DFT results

crystal; symmetry; method; C33 [GPa]; C44 [GPa]; C66 [GPa]; experimental value
Pt; Fm-3m; DFT (PBEsol); 356; 72.6; 72.6; C44 = 77 GPa (fcc)